Na3Cr3GeO8 [P2/m], neutral chromium vacancy (site 2 of 2), pure-element reservoirs, 30-atom supercell by DFT (PBEsol) -> formation energy E_f 3.8 eV
magnesium nickel oxide MgNiO2 [R-3m], neutral oxygen vacancy, pure-element reservoirs, 28-atom supercell by r2SCAN meta-GGA -> formation energy E_f 5.6 eV
titanium cobalt antimonide TiCoSb [R3m], neutral cobalt on the antimony site, -2% biaxial strain in the (111) plane of the ordered structure, 24-atom supercell, referenced to the pure elements by DFT (PBEsol) -> formation energy E_f 4.0 eV
sodium lithium gold germanide NaLiAu2Ge2 [Imm2], neutral sodium vacancy, pure-element reservoirs, 24-atom supercell by DFT (PBEsol) -> formation energy E_f 1.7 eV